crystal  space group  functional  result
Sr₂BiAlS₅ (strontium bismuth aluminum sulfide)  Cmc2₁, #36  r2SCAN  gap slope with pressure -18.0 meV/GPa; calculated gap slope with log volume 0.86 eV; calculated least direct gap slope with log volume 0.38 eV; hydrostatic bulk modulus 47.9 GPa
Au-Zn-Ga compound Au₈Zn₂Ga  C2/m, #12  r2SCAN  shear modulus 19.2 GPa; Young's modulus 54.7 GPa; Poisson ratio 0.43; density 15.8 g/cm³; hydrostatic bulk modulus 117 GPa; universal anisotropy index 2.5